| compound | symmetry | system | functional | ⟨dNN⟩ [Å] | distance between the top and bottom atomic planes of the slab [Å] | minimum interatomic distance [Å] |
|---|---|---|---|---|---|---|
| (110)-oriented Si3Ge2C3 surface | No. 42 | 7.1 Å film | DFT (PBEsol) | 1.936 | 7.048 | 1.807 |